Simulation summary

## MnRhPtGa [Pmmm]
r2SCAN meta-GGA results
optical dielectric constant (real part, 633 nm): 0.83
imaginary part of the relative permittivity at 633 nm: 19

## rhombohedral As₂Cu₄Sr [R3̄m]
r2SCAN meta-GGA results
optical dielectric constant (real part, 633 nm): 8.6
imaginary part of the relative permittivity at 633 nm: 19

## Y4NiRh3 [Pmmm]
r2SCAN meta-GGA results
optical dielectric constant (real part, 633 nm): -4.5
imaginary part of the relative permittivity at 633 nm: 9.5

## cubic AlRhRuV [F4̄3m]
r2SCAN meta-GGA results
optical dielectric constant (real part, 633 nm): 14
imaginary part of the relative permittivity at 633 nm: 34

## RhGeO4 [Cmmm]
r2SCAN meta-GGA results
optical dielectric constant (real part, 633 nm): 5.9
imaginary part of the relative permittivity at 633 nm: 2.5

## orthorhombic Cu₃Rh₂Zn₃ [Pmmm]
r2SCAN meta-GGA results
optical dielectric constant (real part, 633 nm): -1.9
imaginary part of the relative permittivity at 633 nm: 21

## tetragonal InIr₂Zr [I4/mmm]
r2SCAN meta-GGA results
optical dielectric constant (real part, 633 nm): 17
imaginary part of the relative permittivity at 633 nm: 18

## tetragonal NiPdTi₄ [P4/mmm]
r2SCAN meta-GGA results
optical dielectric constant (real part, 633 nm): -4.7
imaginary part of the relative permittivity at 633 nm: 25